InGaZnO4 (amorphous), O atom (bonded to 1 In, 1 Ga and 1 Zn; to 1 In, 1 Ga and 2 Zn without the defect; 2.66 Å from the defect) at an O vacancy holding one H (charge +1; as H on metal; the missing O was bonded to 1 In, 1 Ga and 1 Zn; nearest metals Ga at 1.7 Å, Zn at 2.1 Å, In at 2.3 Å, Zn at 2.8 Å and Zn at 3.0 Å); DFT (r2SCAN) (remark: such values missed their lab check; a learned potential made the glass; the sign means little, as η is near 1); quadrupole coupling C_Q of ¹⁷O 2.61 MHz; field-gradient asymmetry η 0.92